Task: estimate the PET-OMat-S (machine-learned potential) result for PbCdSnTeSe<sub>2</sub> (Cm, #8).
Answer: modulus of rigidity (Hill average) 7.51 GPa, aggregate Young's modulus Y (VRH) 19.72 GPa, largest normal-mode wavenumber at the simulation cell's Brillouin-zone center 148.3 1/cm, energy of mixing ΔE<sub>mix</sub> (reference states: PbCdSnTe<sub>3</sub> and PbCdSnSe<sub>3</sub>, both in space group Cm) 4.588 meV/atom, ν<sub>VRH</sub> 0.312 and longitudinal wave speed c<sub>L</sub> in a polycrystal 2.026 km s⁻¹